First-principles data

We ran MACE-MPA-0 (machine-learned potential) on a Ni4LaGe2(101) slab (space group I4/mcm) (thickness t = 13.1 Å) and found that its surface energy σ is 1.30 J/m^2.
When a ZnCoHfSc(110) slab (space group P4mm) (thickness t = 4.5 Å) is calculated with PET-OMat-S (machine-learned potential), the surface energy σ is 1.31 J/m^2.
We ran PBEsol on a beta-Cu4Ti(100) slab (thickness t = 4.5 Å) and found that its surface energy σ is 1.83 J/m^2.
We ran r2SCAN on an In3PtY4(110) slab (space group P4/mmm) (thickness t = 7.5 Å) and found that its surface energy σ is 0.97 J/m^2.
We ran r2SCAN on a WTi2CaO8(110) slab (space group C2/m) (thickness t = 14.1 Å) and found that its surface energy σ is 1.04 J/m^2.
We ran HSEsol+SOC on a Pt2Mo(100) slab (space group Immm) (thickness t = 8.2 Å) (remark: doubtful: it includes the strain energy of another functional's geometry) and found that its surface energy σ is 2.87 J/m^2.
We ran LDA on a CuMgBa(100) slab (space group P4/nmm) (thickness t = 4.3 Å) (remark: doubtful: it includes the strain energy of another functional's geometry) and found that its surface energy σ is 0.75 J/m^2.
We ran r2SCAN on a Sn3Ni2IrLa3(10-10) slab (space group P-62m) (thickness t = 6.4 Å) and found that its surface energy σ is 1.15 J/m^2.
We ran r²SCAN+SOC on a GaCuAuSc(110) slab (space group F-43m) (thickness t = 11.2 Å) (remark: doubtful: it includes the strain energy of another functional's geometry) and found that its surface energy σ is 1.23 J/m^2.
When a GaRh5Y6(001) slab (space group Immm) (thickness t = 7.2 Å) is calculated with N12 (remark: doubtful: it includes the strain energy of another functional's geometry), the surface energy σ is 1.42 J/m^2.
We ran vdW-DF3-opt2 on a Zn4SSe2Te(11-20) slab (space group R3m) (thickness t = 6.0 Å) (remark: doubtful: it includes the strain energy of another functional's geometry) and found that its surface energy σ is 0.46 J/m^2.
We ran r2SCAN on a CaCl2-type platinum dioxide(001) slab (thickness t = 6.3 Å) and found that its surface energy σ is 2.56 J/m^2.